formula & symmetry & system & theory & remark & result \\
\hline
PtAu$_{2}$Zn & P4/mmm, no. 123 & neutral gold vacancy, 32-atom cell, from the pure elements & r2SCAN+SOC & - & formation energy E$_{f}$ 0.82 eV \\
Ba3CaRh2O9 & P-3m1 & Co substituting for Rh, 1 in 4 & DFT (PBEsol) & doubtful & energy of substitution 0.11 eV \\
monoclinic Sr$_{2}$SiO$_{4}$ & - & substitutional silver on the strontium site (8-fold site), 1 in 8 & BLYP & - & total spin moment per cell 0.999 μ_B; maximum site-projected spin moment 0.388 μ_B \\
BaMg$_{6}$Ag$_{4}$ & P$\bar{6}$m2, no. 187 & neutral silver on the magnesium site (12-fold site), 33-atom cell & r2SCAN meta-GGA & - & average outward relaxation of the first-neighbor shell around the defect -0.024 angstrom; max. displacement of host atoms 0.095 angstrom \\
La$_{2}$NiGaSi$_{2}$ & Imm2, no. 44 & (100) surface, 8.3 Å film & r2SCAN meta-GGA & - & mean density of states in a window of roughly ±0.2 eV centred on E$_{F}$ 0.591 states/eV per atom \\
Sc5InN6 & Pmmm & neutral Sc vacancy (site 2 of 3), 48-atom cell & SCAN+rVV10 & doubtful: the moment doesn't fit the electron count, so bands are partly filled on this k-mesh & total spin moment per cell 2.366 μ_B; maximum site-projected spin moment 0.254 μ_B \\
SrO$_{2}$ & Cmcm, no. 63 & substitutional rubidium on the strontium site, 1 in 12 & r2SCAN+D3(BJ) & - & total spin moment per cell 1 μ_B; maximum site-projected spin moment 0.291 μ_B \\
CuIrS$_{2}$ & P2$_{1}$/m, no. 11 & (110) surface, 12.2 Å film & vdW-DF2 & doubtful: it includes the strain energy of another functional's geometry & specific surface energy 0.84 J m-2 \\